Calculated properties

a free-standing (001) film of 6 cation layers cut from monoclinic (P21/c) Hf0.5Zr0.5O2, Hf and Zr in alternate planes, 2×1 cell, bare, doped with 2 Nd for Hf and 1 O vacancy per 53 Å² cell, dopants in the outermost cation layer at the face with the lower vacuum level before doping / LDA on r2SCAN+rVV10 geometries (remark: not checked against measurements; includes a lasting rearrangement of the host) / Nd substitution energy, hexagonal Nd2O3 consumed and monoclinic HfO2 produced: -0.689 eV per Nd / dopant-induced change in the vacuum energy difference across the slab (surface with higher E_vac before doping minus the opposite surface): 1.37 eV